DFT results

Crystal	Space group	Functional	Remark	Formation energy per atom [eV/atom]
Al5 As5 B2 P2	R3m	LAK	doubtful: it includes the strain energy of another functional's geometry	-0.32
TiTaRuCu	F-43m	GGA-PBE	-	-0.19
Al2 C1 S1	R3̄m	PET-MAD-S 1.6 (machine-learned potential)	-	-0.52
cubic ScPb₂TaO₆	-	rSCAN	doubtful: it includes the strain energy of another functional's geometry	-2.62